{"compound": "BiSbSeTe2", "system": "isolated sheet", "method": "DFT-PBE", "remark": "doubtful", "hole mass (harmonic mean over directions) [m_e]": 0.657}
{"compound": "Sn3SiO8", "space_group": "Immm", "method": "DFT-PBEsol", "hole mass (harmonic mean over directions) [m_e]": 1.379, "shear modulus (Hill average) [GPa]": 90.26, "Young's modulus (Hill average) [GPa]": 236.1}
{"compound": "Pb2AlNbO6", "space_group": "Pmm2, No. 25", "method": "DFT (LDA)", "hole mass (harmonic mean over directions) [m_e]": 0.435}
{"compound": "defect chalcopyrite ZnGa2S4", "space_group": "I-4", "method": "SCAN", "hole mass (harmonic mean over directions) [m_e]": 0.468}
{"compound": "AgInI2", "system": "isolated sheet, +0.8% uniaxial strain along a shortest lattice vector", "method": "LAK", "remark": "doubtful", "hole mass (harmonic mean over directions) [m_e]": 0.826}
{"compound": "HfTi3O8", "space_group": "Cm", "method": "r2SCAN+rVV10", "hole mass (harmonic mean over directions) [m_e]": 3.175}
{"compound": "SnSi5C6", "space_group": "C2, No. 5", "system": "at 10 GPa", "method": "GLLB-SC", "hole mass (harmonic mean over directions) [m_e]": 0.601}
{"compound": "SnSi7C8", "space_group": "P3m1", "system": "+2.25% shear strain between [11-20] and [0001]", "method": "GFN1-xTB (tight binding)", "hole mass (harmonic mean over directions) [m_e]": 1.230, "energy relative to the unstrained cell [meV/atom]": 1.792, "shear stress [GPa]": 2.215}